Simulation summary

When rhombohedral Ba2BiSbO6 is calculated with r2SCAN meta-GGA, the density is 7.41 g/cm^3, the energy above the lowest-energy combination of other phases is -42 meV atom⁻¹ and the E_coh is 4.83 eV per atom.

When Tl2BiTe3 in Immm is calculated with r2SCAN+rVV10, the cell volume per atom is 33.3 Å³ per atom.

We ran HSE06 hybrid DFT on dicalcium germanide (Ca2Ge) in Pnma, #62 and found that its calculated lowest direct bandgap is 0.74 eV and its calculated band gap in the presence of spin-orbit coupling is 0.73 eV.

We ran r2SCAN meta-GGA on Ba17GaCr12S36(1-20) surface in P1, #1 (remark: may be polar) and found that its surface energy σ is 0.59 J m-2.